* (1 1 0) CaYAsS surface (P4/mmm), 5.7 Å thin film: SevenNet-l3i5 (machine-learned potential) E_surf 0.53 J/m²
* Ca2GeO4 (P21/c), neutral vacancy on the O sublattice (V_{O}) (site 4 of 4), 28-atom cell, chemical potentials of the pure elements: r²SCAN formation enthalpy 3.91 eV
* (1 0 0) ordered Zr0.5Ti0.5Si surface (Pmn21), 3.7 Å thin film: LDA DOS near E_F (about ±0.2 eV) 0.770 states/eV per atom
* Ga5AlAs6 (P3m1): HSE06@PBE theoretical widest DOS gap near the Fermi level E_F 1.262 eV, theoretical energy gap between occupied and unoccupied states 1.262 eV
* Pt2SSe2Te (P3m1): r2SCAN+D3(BJ) cell parameter a 3.777 Å, c-axis lattice parameter 10.12 Å
* bcc Ba: PBEsol DOS near E_F (about ±0.4 eV) 1.384 states/eV per atom
* (11-20) In2GaAs3 surface (P3m1), 6.3 Å thin film: PBE+D3 (remark: doubtful: it includes the strain energy of another functional's geometry) E_surf 0.67 J/m²
* Si (P-1): r²SCAN theoretical widest DOS gap near the Fermi level E_F 0.423 eV, theoretical energy gap between occupied and unoccupied states 0.423 eV [experiment: Si (phase not stated): band gap = 1.12 eV (near room temperature)]
* Bi2Te3 (R-3m), nanosheet, 3-layer slab: LDA ionization potential 5.17 eV [experiment: Bi2Te3 (R-3m): ionisation energy = 5.3 eV (photoemission threshold)]
* ordered Sn0.5Si0.25Ge0.25O2 (Immm), neutral vacancy on the O sublattice (V_{O}) (next to 1 Ge and 2 Sn), 24-atom cell, chemical potentials of the pure elements: LAK (remark: doubtful: it includes the strain energy of another functional's geometry) formation enthalpy 4.69 eV
* Sc2InN3 (Immm), (010) surface, 6.9 Å film: r2SCAN+SOC (remark: doubtful: it includes the strain energy of another functional's geometry) E_surf 1.18 J/m²
* ordered Sc0.6In0.2Ga0.2N (Cm): PET-OMAD-S (machine-learned potential) V/N 11.1 Å³ per atom